Computed values

We ran r2SCAN meta-GGA on a neutral Ni vacancy in CuAl2-type Ta2Ni in I4/mcm (Ni-rich) and found that its formation energy is 2.86 eV. When the vacancy-C pair (Va_Si–C_Si) in 4H-silicon carbide in P63mc, no. 186 is calculated with HSE06 hybrid DFT (remark: C_Si–v_Si(+1) can rearrange into a lower defect; C_Si–v_Si can rearrange into a lower defect; shallow levels aren't counted), the highest stable charge state q_max is 1 e.